Calculated properties

2H-stacked MoS₂ (P63/mmc) in which tantalum substitutes for 4.17% of the molybdenum atoms (impurity density 7.7×10²⁰ cm⁻³), layered crystal in bulk form, ordered neutral dopants, lattice vectors from the r2SCAN+rVV10-relaxed undoped crystal / r2SCAN+rVV10 (remark: not checked against measurements) / mean linear lattice strain if the cell were freed: -0.059 % / lattice strain along c if the cell were freed: -0.843 % / lattice strain perpendicular to c if the cell were freed: 0.333 % / linear lattice strain per dopant density: -0.76 Å³ / calculated change in the band gap from the dopants' lattice strain alone: -0.051 eV
a-In-Ga-O (cation ratio In:Ga = 1:5), O atom (bonded to 1 In and 2 Ga; 2.64 Å from the defect) at an O vacancy holding one H (charge -1; as H on metal; the missing O was bonded to 3 Ga; nearest metals Ga at 1.6 Å, In at 1.8 Å, Ga at 2.1 Å, Ga at 3.1 Å and Ga at 3.4 Å) / r²SCAN (remark: such values missed their lab check; a learned potential made the glass; metals trap two of the electrons, and in HSE06 such forms are almost never as stable as charge +1; the sign means little, as η is near 1) / quadrupole coupling C_Q of ¹⁷O: -5.37 MHz / field-gradient asymmetry η: 0.94
clean Rh(111), Cl atom (in Cl3Si; bonded to Si) of reacted SiCl4 (split into Cl3Si (on Rh) and Cl (on Rh)), areal coverage of 1.01 per square nanometer / PBEsol ΔSCF on r2SCAN+rVV10 geometries (remark: its lab check passed, but had no case like this; other products may be lower) / core-level Cl 2p3/2 binding energy (from the Fermi level, calibrated to one measured line): 199.08 eV
chlorine interstitial (Cl_i) in amorphous In-Ga oxide with In:Ga = 1:2, at a site where it relaxes in charge state -1 to a chloride ion with one Cl–Ga bond of 2.38 Å and two Cl–In bonds of 2.55 and 2.75 Å, Fermi level at the CBM, relative to ½Cl₂ / DD-PBE0 (remark: a learned potential made the glass; not checked against measurements; one site in one model; includes a lasting rearrangement of the glass) / formation energy (charge -1): -0.99 eV
Ne–Ca pair (neutral atoms, isolated), lowest of the calculated electronic states / scalar-relativistic r2SCAN / energy of the next electron configuration found above the lowest (0.35 Å apart): 0.02 eV / energy of the next electron configuration found above the lowest (0.45 Å apart): 0.16 eV / energy of the next electron configuration found above the lowest (0.5 Å apart): 0.22 eV / energy of the next electron configuration found above the lowest (0.7 Å apart): 0.80 eV / energy of the next electron configuration found above the lowest (0.8 Å apart): 0.23 eV / energy of the next electron configuration found above the lowest (0.9 Å apart): 0.45 eV
amorphous In-Ga-Zn oxide (In:Ga:Zn = 2:2:1), In atom (bonded to 5 O; 3.27 Å from the defect) at interstitial H (charge -1; as a hydroxyl; nearest metals Zn at 2.5 Å, In at 2.7 Å, Zn at 2.7 Å, In at 3.0 Å and Ga at 3.1 Å) / LAK on r2SCAN geometries (remark: such values missed their lab check, which had only other elements; a learned potential made the glass; metals trap two of the electrons, and in HSE06 such forms are almost never as stable as charge +1) / quadrupole coupling C_Q of ¹¹⁵In: 124 MHz
K–Sr pair (neutral atoms, isolated), head-on approach along the lowest potential curve found, at the stated c.m. energy / scalar-relativistic MP2 (remark: not checked against measurements) / distance of closest approach (at 1 eV): 3.013 Å / distance of closest approach (at 3 eV): 2.408 Å / distance of closest approach (at 10 eV): 1.859 Å / distance of closest approach (at 30 eV): 1.471 Å / distance of closest approach (at 100 eV): 1.102 Å / distance of closest approach (at 300 eV): 0.817 Å
4H-silicon carbide, aluminum on the silicon site paired with a carbon vacancy defect (Al_Si–Vac_C), 4H polytype, charge 0, spin 1/2, on the hexagonal site of C and the quasi-cubic site of Si, about Cs symmetry, nucleus: C with 4 Si at 1.87 to 1.89 Å, 4.88 Å from the atom with the most spin, mean of 2 alike / r2SCAN on HSE06 geometries (remark: in a test radical the isotropic part was over 25% off the all-electron value) / isotropic ¹³C hyperfine coupling a: 22.8 MHz / axial ¹³C hyperfine coupling b (A∥ = a + 2b): 2.69 MHz
clean IrO₂(110) with adsorbed H₂S, intact molecule, surface coverage 0.83 nm^-2 / RPBE (remark: the thin slab distorts; at best metastable, as a reacted form is lower in r2SCAN+rVV10) / shortest bond from adsorbate S to surface Ir: 2.35 Å
gas-phase reaction Zr(OH)2 → Zr(OH) + OH / a collision-limit estimate on ωB97M(2)//PBE0-D3(BJ) (remark: not checked against measurements; a ground state's spin is unsure) / log10 of an upper bound on the high-pressure rate constant in s⁻¹ (200 °C): -41.5 / log10 of an upper bound on the high-pressure rate constant in s⁻¹ (300 °C): -31.3 / log10 of an upper bound on the high-pressure rate constant in s⁻¹ (400 °C): -24.1
amorphous InGaZnO₄, Ga atom (bonded to 4 O; to 5 O without the defect; 2.29 Å from the defect) at an O vacancy (charge +2; the missing O was bonded to 1 In, 1 Ga and 1 Zn; nearest metals Zn at 2.0 Å, Ga at 2.3 Å, In at 2.5 Å, Ga at 3.1 Å and Ga at 3.3 Å) / HSE06 on r2SCAN geometries (remark: such values missed their lab check; a learned potential made the glass) / quadrupole coupling C_Q of ⁷¹Ga: 11.5 MHz
Rh₂Si (No. 62), silicon vacancy defect (Vac_Si) / r2SCAN + dilute-defect thermodynamics (remark: not checked against measurements) / effective formation energy at low temperature (stoichiometric crystal): 1.49 eV
Si–O bond scission in Si(CH₃)₃–OSiH₃ (low-k SiCOH cluster model) by HF together with H₃O⁺ in water, adduct-free direct pathway, 1 M etchant as a preformed complex, 3 added explicit waters / ωB97M-V/C-PCM//B3LYP-D4 (remark: this method missed its lab check) / Gibbs energy barrier at 25 °C (largest rise from the reactants or any minimum reached first): 80.7 kJ/mol / log10 of the Eyring rate per bond in s⁻¹ (25 °C, 1 mol/L of preassociated etchant): -1.3
non-crystalline In–Ga–Zn oxide with [In]:[Ga]:[Zn] = 5:1:6, In atom (bonded to 5 O at 2.08 to 2.29 Å) (the lower in coupling of 2 such), quenched, defect-free, sample ID 1 / LAK on r2SCAN geometries (remark: such values missed their lab check, which had only other elements; a learned potential made the glass) / quadrupole coupling C_Q of ¹¹⁵In: -183 MHz
reaction Me-amd* + O* → CH3NC(CH2)NCH3* + OH* on Ru(10-11), Me-amd: N,N'-dimethylacetamidinate / r2SCAN+rVV10//rev-vdW-DF2 (remark: not checked against measurements) / reaction energy (each species adsorbed separately): 0.37 eV
gaseous LaI2⁺, singlet, cation of: lanthanum diiodide / ωB97X-D3(BJ) / Hirshfeld charge on the La atom: 1.14 e / Hirshfeld charge on each I atom: -0.07 e
unsupported (001) slab of rutile TiO₂ (space group P42/mnm) containing 10 cation layers, 2 adsorbed NH₃ per face in a 2×2 cell (84 Å²) / r2SCAN on r2SCAN+rVV10 geometries (remark: not checked against measurements) / surface energy (mean of both faces, relative to the crystal and free NH3 at 0 K): 0.98 J/m2 / energy change from the bare film (per NH3 taken up, negative if favorable): -1.185 eV
gaseous YCl3(OMe2)⁺, doublet, cation of: trichloro(dimethyl ether)yttrium / ωB97X-D3(BJ) / zero-point energy: 2.324 eV
amorphous SiO₂ containing one OH for every six silicon atoms (simulated as Si₃₆O₇₅H₆), reaction Si-OH + HCl → Si-Cl + H2O of one molecule with one Si-OH bond, lowest among the bonds of this kind examined / PBE0-D3(BJ) on r2SCAN+rVV10 geometries (remark: barely checked against measurements; the glass is a bond-switching model; probably about 0.2 eV too low, to judge by coupled cluster on molecules) / transition-state energy (relative to the free gas and the empty glass): 0.67 eV
pseudomorphic In0.5Ga0.5As on InP(001), In atom (bonded to 4 As at 2.62 to 2.63 Å; 2.2 Å into the In0.5Ga0.5As from the interface) in a stack / HSE06 (remark: one small model of the interface; the alloy is an ordered stand-in) / intrinsic-atomic-orbital (IAO) charge of In (ground state): 0.25 e
wurtzite-type Al₀.₇₅Sc₀.₂₅N containing Si at 6.25% of cation sites and charge-balancing cation vacancies at 2.08% of cation sites, (0001) layer biaxially strained by +1%, one Al₃₂Sc₁₂Si₃N₄₈ quasirandom cell, no configurational averaging / LDA (remark: not checked against measurements) / static permittivity perpendicular to c (at fixed strain): 9.75 / static permittivity along c (at fixed strain): 13.63
gas-phase dissociative electron attachment e⁻ + GeH(OMe)3 → Ge(OMe)3⁻ + H / r2SCAN-D4//ωB97X-D3(BJ) (remark: not checked against measurements) / thermochemical threshold energy at 0 K: 0.86 eV
[In(C₆H₅N₃)(H₂O)₅]³⁺ in aqueous solution, octahedral, singlet, ligand bound by 1 ring N, protonated at ring N; ligand, in any protonation state: benzotriazole / ωB97M-V/SMD//B3LYP-D4 with 12 explicit outer waters / total intrinsic atomic orbital charge on the outer waters: 0.83 e
wurtzite BeO (P63mc), As on O's site, in the growth that favours it most, with chemical potentials relative to the elements of -0.3 eV for As and -5.85 eV for O / r2SCAN with HSE06 band edges (remark: not converged with the cell's size; an unsure finite-size correction; not checked against measurements) / formation energy with Fermi level at valence band top (charge +4): -3.47 eV / formation energy with Fermi level at valence band top (charge +3): -1.82 eV
non-crystalline HfO₂ with 6.7 surface OH groups per square nanometer, reaction Ru(tmm)(CO)3 → Ru(tmm)(CO)2* + CO (Ru(tmm)(CO)3 = tricarbonyl(trimethylenemethane)ruthenium) at a full inhibitor layer of (dimethylamino)trimethylsilane (bound by SiMe3(NMe2) + H* → SiC3H9* + C2H7N; 2.5 per nm²), 1.19 nm² of surface per supercell / ωB97M-V//r2SCAN+rVV10 (remark: not checked against measurements; a higher saddle may lie on the way; an unconfirmed saddle; one patch of a glass that a learned potential made) / transition-state energy (relative to the separated reactants): 2.14 eV / activation barrier (from the adsorbed state): 2.96 eV / shift of the transition-state energy by the inhibitor (inhibited less uninhibited surface, each at its best site): 1.44 eV
antiparallel-stacked PtSe₂ bilayer in the AbC AcB configuration, under -2% biaxial strain, stacking listed bottom to top, anions in uppercase / rev-vdW-DF2 with spin-orbit coupling (remark: not checked against measurements) / mean electrostatic potential at the upper layer's atoms minus the lower's: 72.6 mV
gas-phase In(CH₃)₃···Zn(C₂H₅)₂ adduct formed prior to ligand exchange to In(C₂H₅)(CH₃)₂ and Zn(C₂H₅)(CH₃), singlet state / PBE0-D3(BJ)//ωB97X-D3(BJ) (remark: not checked against measurements) / enthalpy at 298 K relative to the separated reactants: -26.0 kJ/mol
(2×1)-reconstructed Si₀.₅Ge₀.₅(100) surface with each dimer atom terminated by one fluorine atom, etch step (*Ge)(*Si)SiF2 + HF(g) → (*Ge)SiF3 + *SiH (HF breaking the Si-Si back bond; once the site has reacted with 1 F2), at the Si that starts bonded to F at 1.59, F at 1.59, Si at 2.34 and Ge at 2.38 Å, whose 2.34 Å bond breaks, 1.22 nm² cell / HSE06-D3(BJ)//r2SCAN+rVV10 (remark: its k-points omit Γ, so the gap may be too wide; one random arrangement of the alloy) / calculated gap of the thin slab with its surface states (before the step): 1.90 eV / highest occupied level of the slab (before the step, relative to vacuum): -7.38 eV / lowest unoccupied level of the slab (before the step, relative to vacuum): -5.48 eV / calculated gap of the thin slab with its surface states (at the transition state): 1.72 eV / calculated gap of the thin slab with its surface states (with the products adsorbed): 2.00 eV
Cu2O(100) with 5.6 bridging OH per nm² (a model of copper's native oxide), carrying the product of O-H* + RuO4 → O-RuO3(OH)*, H2 adsorbed, 1.43 nm² of surface per supercell / transition-state theory on HSE06-D3(BJ)//r2SCAN+rVV10 (remark: not checked against measurements; the precursor's own reaction is doubtful) / Arrhenius activation energy of molecular desorption (250 °C): 0.02 eV / log10 of the rate constant of molecular desorption in s⁻¹ (150 °C): 12.7 / log10 of the rate constant of molecular desorption in s⁻¹ (250 °C): 12.8 / log10 of the rate constant of molecular desorption in s⁻¹ (350 °C): 12.8 / log10 of the rate constant of molecular desorption in s⁻¹ (450 °C): 12.8
non-crystalline In–Ga–Zn oxide with [In]:[Ga]:[Zn] = 1:2:1, O atom (bonded to 2 Ga and 1 Zn; to 3 Ga and 1 Zn without the defect; 3.81 Å from the defect) at an O vacancy holding two H (charge +2; as one H on metal and a hydroxyl; the missing O was bonded to 1 Ga and 3 Zn; nearest metals Zn at 1.8 Å, Zn at 1.9 Å, Zn at 2.1 Å, Ga at 2.4 Å and In at 3.4 Å) / LAK on r2SCAN geometries (remark: such values missed their lab check; a learned potential made the glass) / quadrupole coupling C_Q of ¹⁷O: -3.21 MHz
one Pd atom on free-standing monolayer 1H-MoS2 with two S vacancies, one in each face and as close as they can be, where it lands, in a periodic sheet of 79 atoms / HSE06+rVV10 on r2SCAN+rVV10 geometries / highest filled level relative to the vacuum (on the atom's side): -6.22 eV / lowest empty level relative to the vacuum (on the atom's side): -4.46 eV
5-layer stack of WSe2 in AbA CaC AbA CaC AcA stacking, stacking notation starts at the bottom, capitals mark anions / optB86b-vdW (remark: not checked against measurements) / spacing between the facing atomic planes of layers 1 and 2 (from the bottom): 3.199 Å / spacing between the facing atomic planes of layers 2 and 3 (from the bottom): 3.198 Å / spacing between the facing atomic planes of layers 3 and 4 (from the bottom): 3.198 Å / spacing between the facing atomic planes of layers 4 and 5 (from the bottom): 3.188 Å